{"compound": "AgIn3P2Se2", "space_group": "P-4m2, tetragonal", "method": "MACE-MPA-0 (machine-learned potential)", "formation energy [eV/atom]": -0.32}
{"compound": "HfTiN", "space_group": "P4/nmm, tetragonal", "method": "PET-OMat-S (machine-learned potential)", "formation energy [eV/atom]": -1.26}
{"compound": "Pb2Hg2S3Te", "space_group": "Amm2, orthorhombic", "method": "r2SCAN", "formation energy [eV/atom]": -0.29}
{"compound": "VSn3S4Te4", "space_group": "P3m1, trigonal", "method": "PBEsol", "remark": "doubtful: it includes the strain energy of another functional's geometry", "formation energy [eV/atom]": -0.27}
{"compound": "ZrIrGa5", "space_group": "P4/mmm", "method": "PBEsol", "formation energy [eV/atom]": -0.50}
{"compound": "Fr4AuBr3", "space_group": "Cmmm, orthorhombic", "method": "PBEsol", "formation energy [eV/atom]": -1.37}
{"compound": "LiErNiSn", "space_group": "F-43m, cubic", "method": "PBEsol", "formation energy [eV/atom]": -0.58}
{"compound": "CaAg2S2", "space_group": "I41/amd", "method": "SevenNet-0 (machine-learned potential)", "formation energy [eV/atom]": -0.85}